First-principles data

We ran DFT-LDA on t-phase Hf0.5Zr0.5O2 (P42/nmc) with 12.5% La (cation-site basis) and 3.12% compensating O vacancies (O-site basis) (in-plane cell vectors of the polar phase's (111) plane scaled by +2% biaxial strain, own orientation of lowest energy, one special quasi-random Hf14Zr14La4O62 cell) (remark: not checked against measurements; the tetragonal cell is distorted, and is tetragonal only on average) and found that its intermediate pseudocubic lattice constant is 5.153 angstrom.